First-principles data

Formula  Symmetry  System  Functional  Remark  Result  expt.
Mn5Fe5Ga2  C2/m  -  r²SCAN  -  average energy of a set of vacancies 1.47 eV  -
Ti9Ru15Ge8  F-43m  -  r²SCAN  -  G-modulus 118 GPa; modulus of elasticity 303 GPa  -
LiZn5V5O17(SO4)  P1  spin polarization neglected  r2SCANh  -  theoretical bandgap energy 3.74 eV  -
Ba2BiAlS5  Pnma  -  r2SCAN+rVV10  -  V/N 26.8 Å³ per atom  -
TaSiAs  Pnma  -  r²SCAN  -  heat of formation -0.47 eV per atom  -
PaNi  Cmcm  -  r²SCAN  -  RMS Fermi velocity v_F,rms 3.97 10⁵ m/s; plasma energy along the a direction 5.11 eV; ħω_p,b 4.35 eV; Drude plasma frequency for E ∥ c 5.27 eV  -
Sc2CI2  P321  spin polarization neglected  r2SCAN+rVV10  -  crystal density 5.00 g/cm³; cohesive energy 4.91 eV per atom  -
CdZn4Te5  P3m1  Li-for-Zn substitution (Li_Zn)  derived from HSE06, and from the study of a defect (r2SCAN+rVV10, against HSE06's band edges)  -  distance from the dopant's acceptor transition level to the nearer of the VBM and CBM 0.19 eV  -
Ca2ThBrF5  R-3m  -  r2SCAN+rVV10  -  theoretical bandgap energy 0.86 eV  -
Hf7B10N2  P-3m1  -  r²SCAN  -  incompressibility 261 GPa  -
Ca13Bi3Se4I9  R3  (11-20) surface  r²SCAN  -  γ_surf 0.33 J/m²  -
La11Se8S8 (121) surface  P-4  -  r²SCAN  -  r2SCAN molecular adsorption energy of NH3 -1.19 eV  -
alpha-CdP2 (100) surface  -  -  r2SCAN+rVV10  -  ionisation energy I at the semilocal level 4.83 eV; semilocal EA 3.24 eV  -
Y7Zr8N16  R-3m  -  r²SCAN  -  net magnetization 0.00 μB/atom  -
Cu16Zn8Sn7GeTe7Se24S  Cm  -  HSEsol  -  theoretical bandgap energy 0.64 eV  -
ZnS  P6422  -  r²SCAN  -  crystal density 4.56 g/cm³; formation energy with respect to competing phases 187 meV per atom; cohesive energy 3.01 eV per atom  ZnS (phase not stated): cohesive energy = 615.51 kJ/mol (enthalpy of atomisation at 298.15 K); ZnS (α, wurtzite, P63mc): density = 4.08 g/cm³
RhTc2O6  P42/mnm  -  r²SCAN  -  heat of formation -1.46 eV per atom  -
InPO3 (001) surface  P21  -  r2SCAN+rVV10  -  ionisation energy I at the semilocal level 5.19 eV; semilocal EA 2.55 eV  -
MgSi4C4O  P3m1  (11-20) surface  r2SCAN+rVV10  -  γ_surf 3.17 J/m²  -
RuIrZn6  Fm-3m  -  r²SCAN  -  crystal density 10.58 g/cm³; formation energy with respect to competing phases 43 meV per atom; cohesive energy 2.96 eV per atom; N(E_F) 0.51 per eV per atom  -
GeB4O7  Pmn21  -  HSE  -  theoretical bandgap energy 5.57 eV  -
Fe6CoAl  P4/mmm  -  r²SCAN  38% if the elements aren't told apart  dominant facet family's share of the equilibrium crystal shape (ECS) area 22 %  -
RuOsSi2  P21  interstitial H  r²SCAN  may include the filling of a band  binding energy (BE) of one additional H atom -1.04 eV  -
Mn4AlB5  Cmcm  element: Al  r²SCAN  -  γ (most stable face and termination) 1.53 J/m²; work function ϕ of the energetically favoured termination of the easiest-to-form crystal face 3.90 eV; exposed Al fraction on the most stable surface (top view) 88 %  -
PuB6O12  R-3  -  r2SCAN+rVV10  -  incompressibility 20 GPa  -
TaAsO4  Pna21  -  HSE  -  net magnetization 0.00 μB/atom  -
CaMgSn  Pnma  -  r²SCAN  -  G-modulus 34 GPa; modulus of elasticity 82 GPa  -
CaLaAl3O7  P21  -  HSE  -  theoretical E_g^dir 6.18 eV; crystal density 3.93 g/cm³; formation energy with respect to competing phases -4 meV per atom  -
MgZnO2  P4/nmm  -  r²SCAN  -  hole self-trapping energy 0.09 eV; ε_STH − ε_VBM 1.33 eV  -
AcSnGe (105) surface  Imma  -  r²SCAN  -  γ_surf 0.51 J/m²  -
LiCaLuMgS4  P2/m  -  GGA-PBEsol  -  crystal density 4.01 g/cm³; formation energy with respect to competing phases 14 meV per atom  -
Ba2CaCu2Si2  R-3m  -  r2SCAN+rVV10  the magnetic order is undecided  net magnetization 0.05 μB/atom  -